Simulation summary

Compound & Case & Method & Remark & Lattice parameter β of the monoclinic cell [degrees] & Unit-cell volume per cation site [Å^3] \\
\hline
vacancy-compensated C-doped Hf0.5Zr0.5O2 (monoclinic, P21/c) with 1.56% C on anion sites and 1.56% vacancies on O sites & 0 GPa, Hf16Zr16CO62 quasirandom supercell, single configuration & r2SCAN+rVV10 & - & 99.4 & 34.83 \\
Y,Cl-codoped monoclinic Hf0.5Zr0.5O2 (P21/c) with Y on 6.25% of cation sites and Cl on 3.12% of anion sites & 0 GPa, Hf15Zr15Y2O62Cl2 quasirandom supercell, single configuration & r2SCAN+rVV10 & - & 98.9 & 35.22 \\
barium and niobium co-doped Hf0.5Zr0.5O2, monoclinic P21/c polymorph, 6.25% and 12.5% of cation sites respectively & 0 GPa, Hf13Zr13Nb4Ba2O64 quasirandom supercell, single configuration & r2SCAN+rVV10 & the monoclinic phase is strongly distorted & 98.2 & 35.90 \\
Ba-substituted m-phase Hf0.75Zr0.25O2 (P21/c) with a Ba cation fraction of 6.25% and a compensating O-vacancy fraction of 3.12% & 0 GPa, Hf23Zr7Ba2O62 quasirandom supercell, single configuration & r2SCAN+rVV10 & - & 98.5 & 34.84 \\